r2SCAN with a full core hole run on amorphous indium zinc oxide with an atomic In:Zn ratio of 5:1, O atom (neighbours In at 2.11 Å (which has 5 O), In at 2.25 Å (6 O), In at 2.30 Å (5 O), In at 2.34 Å (6 O); 2.25 Å from the defect) at an O vacancy (charge +2; the missing O was bonded to 4 In; nearest metals In at 2.3 Å, In at 2.7 Å, In at 2.7 Å, In at 2.8 Å and In at 3.4 Å), 1 eV broadening applied, energy calibrant: measured ZnO peak (remark: such values missed their lab check; a learned potential made the glass) finished: O K-edge absorption onset at a cross section of 0.25 Mb = 531.52 eV, centroid energy of the O K-edge absorption spectrum between 528 and 548 eV = 537.60 eV, position of the 1st of 2 absorption peaks at the O K edge = 533.0 eV, position of the 2nd of 2 oxygen K-edge absorption peaks = 536.9 eV
LAK on r2SCAN geometries run on amorphous In₂O₃, O atom (bonded to 3 In; 2.84 Å from the defect) at an O vacancy holding two H (charge 0; as two H on metals; the missing O was bonded to 4 In; nearest metals In at 2.0 Å, In at 2.2 Å, In at 2.3 Å, In at 2.4 Å and In at 3.3 Å) (remark: such values missed their lab check; a learned potential made the glass) finished: electric quadrupole coupling constant C_Q of the O-17 nucleus = 4.50 MHz
optB88-vdW//rev-vdW-DF2 run on N₂O adsorbed on the (111) face of iridium already covered with 1.9 cyclopentadienyl ligands per square nanometer, periodic surface cell of 1.61 square nanometres (remark: the same calculation in rev-vdW-DF2 missed its lab check on clean surfaces; the layer rearranges into a lower form than its reference; the clean surface's cell may differ in width) finished: shift in adsorption energy vs. the clean surface (positive if weaker) = -0.31 eV
r2SCAN+rVV10 run on Si(001)-2x1 with a chemisorbed Cl layer, band of the antisymmetric Ge-H stretch of GeH3 bonded to Ge (2 modes per cell) at the reacting site after the step GeH4(g) + Cl* → GeH3* + HCl(g) (at a surface Ge atom next to Si), slab model with a cell area of 2.4 nm² (remark: not checked against measurements; the product may have lower forms) finished: IR intensity per cell with the field normal to the surface = 0.8 km/mol
r2SCAN+rVV10 run on substitutional S on the O site near the interface of amorphous HfO₂ on monolayer MoS₂, z = 1.4 Å into a-HfO₂ (z = 0 at interface 2), bonding neighbors: 3 Hf (remark: one site in one model; one charge is only metastable; the glass itself may hold the carrier; a nearby site is lower; a lower state of another sort isn't counted; includes a wider rearrangement of the stack; the same calculation in HSE06 missed its lab check) finished: CTL (+3/+2) referenced to the VBM of single-layer MoS₂ = -0.06 eV
r2SCAN on HSE06 geometries run on wurtzite GaN, B–Ga complex (B_Ga–Gaᵢ), charge 0, spin 1/2, about Cs symmetry, nucleus: N with 4 Ga at 1.91 to 1.98 Å, 2.66 Å from the atom with the most spin, mean of 2 alike finished: ¹⁴N NQCC = -0.97 MHz, local spin population from Voronoi analysis = 0.011 electrons
dielectric-dependent range-separated hybrid r2SCAN run on Hf on Se's site in free-standing monolayer 2H-MoSe2 (remark: the defect holds the carrier little better than the perfect sheet does; such values missed their lab check) finished: E(0/−) - E_VBM = 2.44 eV, E_CBM - E(0/−) = 0.00 eV, ε(0/-1) vs. vacuum = -3.55 eV
DFT (LDA) run on a bilayer of GaSe-type Ga2SSe (S-Ga-Ga-Se from the bottom) on SnS2 midway between AbC AbbA and AbC BccB stacking, sites lettered from the bottom, anions in capitals, strained to a common lattice (remark: not checked against measurements) finished: energy relative to AbC AbbA stacking = 18.68 meV per unit cell, distance from the top atomic plane of the lower layer to the bottom atomic plane of the upper layer = 3.044 Å, electrostatic potential step Δφ across the slab (vacuum above minus below) = 274.5 mV